DFT results

CHOH on the Ru(0001) surface at a trimethylenemethane precoverage of 2.9 nm⁻² (1.02 nm² cell, tmm: trimethylenemethane) was studied in rev-vdW-DF2 (remark: an adsorbed state may be short-lived), where its shortest bond from adsorbate C to surface Ru equals 2.02 Å, its shortest bond from adsorbate O to surface Ru equals 2.22 Å, its C-H bond length within the adsorbate equals 1.11 Å, its C-O bond length within the adsorbate equals 1.48 Å and its O-H bond length within the adsorbate equals 0.98 Å.